First-principles data

monoclinic SrTeO3 (P21/c), calculated at 600 K
functional: r²SCAN
median mean free path of heat carriers: 8.3 nm
median heat-carrier speed: 2.2 km s⁻¹
τ_median of heat-conducting phonons: 3.5 ps

xenotime YPO4 (I41/amd), at 600 K
functional: r²SCAN
median mean free path of heat carriers: 20 nm
median heat-carrier speed: 4.0 km s⁻¹
τ_median of heat-conducting phonons: 4.7 ps

monoclinic Al4SiO8 (C2/m), calculated at 600 K
functional: r²SCAN
median mean free path of heat carriers: 16 nm
median heat-carrier speed: 5.1 km s⁻¹
τ_median of heat-conducting phonons: 3.0 ps

Ga2AlTe3 (C2/m), at 300 K
functional: r2SCAN+rVV10
median mean free path of heat carriers: 60 nm
median heat-carrier speed: 1.5 km s⁻¹
τ_median of heat-conducting phonons: 35 ps

monoclinic Dy4B6O15 (C2/c), calculated at 300 K
functional: r²SCAN
median mean free path of heat carriers: 33 nm
median heat-carrier speed: 2.9 km s⁻¹
τ_median of heat-conducting phonons: 12 ps

AgSbTeO6 (P-31c), at 300 K
functional: r²SCAN
median mean free path of heat carriers: 7.9 nm
median heat-carrier speed: 2.2 km s⁻¹
τ_median of heat-conducting phonons: 3.3 ps

La2MgSnO6 (P21/c), at 600 K
functional: r²SCAN
median mean free path of heat carriers: 31 nm
median heat-carrier speed: 3.1 km s⁻¹
τ_median of heat-conducting phonons: 7.4 ps

monoclinic WNiHoNaO6 (P21), calculated at 600 K
functional: r2SCAN+U
median mean free path of heat carriers: 24 nm
median heat-carrier speed: 2.8 km s⁻¹
τ_median of heat-conducting phonons: 7.5 ps